Simulation summary

With r2SCAN+rVV10, we obtain for a freestanding HfO2 membrane with (011) faces and 8 cation layers, derived from the monoclinic P21/c polymorph (after adsorption of 5 H2O per 37 Å² on each of the two surfaces) (remark: not checked against measurements) a ⟨M–OH⟩ bond length for surface OH shared by 3 metal centers of 2.26 Å, a mean QTAIM charge of surface OH with 3 nearest-neighbour cations of -0.70 e, an average net Bader charge of surface H2O not coordinated to any cation of 0.00 e, a mean H2O–cation bond distance for surface H2O with 1 cation neighbour of 2.30 Å and a mean QTAIM charge of surface H2O with 1 nearest-neighbour cation of -0.01 e. With HSE06, we obtain for an O vacancy in amorphous InGaZnO4 of low density (5.24 g/cm³) (168-atom sample no. 1) (remark: a learned potential made the glass; not checked against measurements; the RPA puts such levels lower in energy) an energy of the conduction band minimum relative to the (+2/0) transition level, between each charge state's most favourable site of 0.19 eV. Calculations on La on Hf's site in HfZrO4 (Pc) (polar orthorhombic phase, Hf and Zr in alternate (001) planes, charge +1, spin 1, about C1 symmetry, nucleus: O with 1 Hf at 2.01 Å, 1 Zr at 2.15 Å, 1 O at 2.31 Å and 1 La at 2.49 Å, 2.31 Å from the atom with the most spin) with HSE06 (remark: a lower, rearranged state exists; the defect's images may have set the spin's place) yield a smallest-magnitude principal value of the ¹⁷O hyperfine tensor of 5.50 MHz, a ¹⁷O A-tensor eigenvalue of intermediate magnitude of 6.06 MHz, an oxygen-17 hyperfine interaction tensor eigenvalue farthest from zero of -77.5 MHz and a core contribution to the ¹⁷O Fermi contact term of 23.9 MHz. Calculations on a surface Ti atom (bonded to 5 N, and to O of the adsorbate; 0.1 Å above the adsorbate-free surface's top heavy atom; one of 2 alike) beside intact adsorbed O3 on clean TiN(100) (adsorbed at an areal density of 0.86/nm²) with r2SCAN+rVV10 (remark: at best metastable, as a reacted form is lower) yield a smallest bonded Ti–N distance of 2.13 Å, a largest bond length d(Ti–N) of 2.24 Å and a Ti–O bond length to the adsorbate of 1.88 Å. Calculations on the reaction Rh(MeCp)(chd)(g) + 33/2 H2(g) → Rh(s) + 12 CH4(g) (chd: 1,3-cyclohexadiene) with rev-vdW-DF2 (remark: this method missed its lab check, putting depositions too far uphill) yield an electronic energy of reaction of -13.08 eV, a Δ_rG at 200 °C, p_i = 1 bar for every gas of -8.25 eV, a Δ_rG at 300 °C, p_i = 1 bar for every gas of -7.75 eV and a Δ_rG at 400 °C, p_i = 1 bar for every gas of -7.19 eV. Calculations on CH2CH* dissociation into CH2* + CH* on the silicon-terminated (210) surface of TiSi (b < c < a setting) with rev-vdW-DF2 (remark: this method missed its lab check) yield an activation energy (E_a) relative to the adsorbed reactant state of 1.48 eV. Calculations on interstitial N at the coincidence interface of B20 CoSi(001) with N-terminated TiN(111) (one solute atom per 1.15 nm², matched at 6:15 surface cells, rotated by 0°, TiN strained by 1.5% and -2.4%) with PBEsol (remark: not checked against measurements; an idealized interface, with no sites tried inside the TiN; the interface was relaxed in a higher electronic state) yield a minimum segregation energy over all sites, referenced to an interstitial site in bulk CoSi (negative = attractive) of -2.78 eV. With r2SCAN on PBEsol geometries, we obtain for randomly placed interstitial H atoms in Co (No. 194) (3.1 per 100 host sites, ferromagnetic initial configuration) (remark: this functional tends to overestimate metals' moments) a site-averaged absolute magnetic moment of 1.71 μB and a maximum magnitude of the on-site magnetic moment of 1.82 μB. With PBE0-D3(BJ)//ωB97X-D3(BJ), we obtain for an intermediate of the gas-phase ligand exchange Ir(acac)(CO)2 + SiH2I2 → IrI(CO)2 + SiH2IOC(CH3)(CHC(CH3)(O)) (singlet, with both the old and the new bonds; acac: acetylacetonate) (remark: not checked against measurements) a relative enthalpy ΔH at 298 K (isolated reactants taken as zero) of 60.4 kJ mol⁻¹. Calculations on heavily selenium-doped β-Ga2O3 (C2/m) with dopants occupying 2.78% of the oxygen sites (1.6×10²¹ atoms/cm³) (periodic array of neutral dopants, site beside 3 Ga (1 of them tetrahedral), at the undoped r2SCAN lattice, no spin-orbit coupling) with r2SCAN (remark: not checked against measurements) yield a doping-induced valence band edge shift (aligned at the host cores) of -0.123 eV, a band-unfolding weight of the VBM state of 71 %, a selenium character of the valence band edge of 2.3 %, a doping-induced conduction band edge shift (aligned at the host cores) of 0.139 eV, a band-unfolding weight of the CBM state of 96 % and a Se-projected weight of the conduction-band edge of 1.6 %. Calculations on an Mo atom inserted into amorphous HfAl2O5 (q = +5, ensemble mean over amorphous models, lowest-energy site in each) with r2SCAN (remark: a learned potential made the glass) yield a Q_B(Mo) of 2.57 e and a M_tot of 1 μB. Calculations on the dissociation of adsorbed BHF into adsorbed BH and F on Mo(321) with harmonic transition-state theory on rev-vdW-DF2 (remark: this method missed its lab check on barriers) yield a log10(k_f/s⁻¹) at 200 °C of 9.5, a log10(k_f/s⁻¹) at 300 °C of 10.1, a log10(k_f/s⁻¹) at 400 °C of 10.5 and a base-10 logarithm of the per-site reverse rate constant in s⁻¹ at 300 °C and unit coverages of 2.8. Calculations on a vacancy of Si next to interstitial H in 3C-SiC (F-43m) (3C polytype, charge 0, spin 3/2, about C3v symmetry) with PBEsol on HSE06 geometries (remark: a state with opposed spins is lower; not HSE06's ground state) yield a N↑ − N↓ summed over all C atoms of 2.69 electrons, a N↑ − N↓ summed over all H atoms of 0.09 electrons and a N↑ − N↓ summed over all Si atoms of 0.22 electrons. Calculations on an adatom of Al on free-standing monolayer 2H-WSe2 with HSE06 (remark: not checked against measurements) yield a binding energy of the free neutral atom to the sheet (positive if bound) of 0.72 eV. Calculations on a phosphorus substitutional on magnesium (P_Mg) in MgO (q = +1) with r2SCAN yield an on-site IFC of P (softest axis) of 21.5 eV/Å², an on-site IFC of P (intermediate axis) of 21.5 eV/Å² and an on-site spring constant k_max of phosphorus in the direction of greatest stiffness of 24.0 eV/Å². Calculations on a gallium substitutional on silicon (Ga_Si) in beta-N4Si3 (charge 0, spin 1/2, about Cs symmetry, nucleus: Si with 4 N at 1.68 to 1.76 Å, 3.48 Å from the atom with the most spin, mean of 2 alike) with PBEsol on HSE06 geometries yield a site spin magnetisation (Voronoi-cell integration) of 0.001 electrons. With RPBE//rev-vdW-DF2, we obtain for cyclo[CCH2CCHCHCHCHCH] adsorbate on the Si-terminated PtSi(011) facet (axes b < a < c) (remark: the same calculation in rev-vdW-DF2 missed its lab check) a ΔE_form (ref. CH4(g) and H2(g)) of 10.86 eV. Calculations on the gas-phase reaction HCl + SiH3OSiOSiH3 → SiHCl(OSiH3)2 (second reactant: a molecular model of a twofold Si, which is a silylene; surface modeled: silica) with PBE0-D3(BJ)//ωB97X-D3(BJ) (remark: not checked against measurements) yield an enthalpy of reaction at 298 K of -252.7 kJ mol⁻¹. With scalar-relativistic r2SCAN, we obtain for an isolated neutral Cl–Zr atom pair (lowest-energy electronic solution found, vs. two non-interacting atoms) (remark: not checked against measurements; r2SCAN's free Zr atom has a configuration that isn't the lowest in CCSD(T)) an interatomic potential energy U(r) at r = 1.5 Å of 12.21 eV, an interatomic potential energy U(r) at r = 1.6 Å of 6.219 eV, an interatomic potential energy U(r) at r = 1.8 Å of -0.606 eV and an interatomic potential energy U(r) at r = 2 Å of -3.599 eV. With rev-vdW-DF2 on r2SCAN+rVV10 geometries, we obtain for one N2 molecule in P2O5-SiO2 glass with an atomic ratio Si:P of 8:1 (model composition Si32P4O74) (diffusion bottleneck of a single cell, in an Si9O9 ring, centered 1.45 Å from the closest atom of the guest-free glass, closest contact d(N–O) = 2.60 Å) (remark: not checked against measurements; the glass is a bond-switching model) an activation energy of permeability (peak of the lowest-barrier path across the glass, gas-phase reference) of 1.02 eV and a bottleneck energy of the easiest diffusion path through the glass, relative to the most stable site of 1.35 eV. With B2GP-PLYP-D3(BJ)//ωB97X-D3(BJ), we obtain for the gas-phase dissociative electron attachment e⁻ + AlMe2(OMe) → AlMe2⁻ + OCH3 (remark: not checked against measurements) a thermochemical onset at 0 K of 4.21 eV. With RPBE, we obtain for hcp-Ru STGB (11-21)[1-100] with Cl solute (one impurity atom per 0.84 nm²) (remark: only its sign in r2SCAN was checked against measurements) an effect of solute on work of separation, per solute atom, Rice-Wang (positive = cohesion-enhancing, negative = embrittling), ground-state solute site on either fracture surface of -5.42 eV. With CCSD(T)//ωB97X-D3(BJ), we obtain for SiHFBr⁺ formation from gas-phase SiHFBrI (e⁻ + SiHFBrI → SiHFBr⁺ + I + 2e⁻) (remark: not checked against measurements) a thermochemical onset at 0 K of 11.07 eV. With ωB97M(2)//PBE0-D3(BJ), we obtain for the gas-phase reaction W(C6H6)2 → W(C6H6) + C6H6 (remark: not checked against measurements; far from the other functionals; a ground state's spin is unsure) a reaction enthalpy at 298 K of 427.0 kJ mol⁻¹.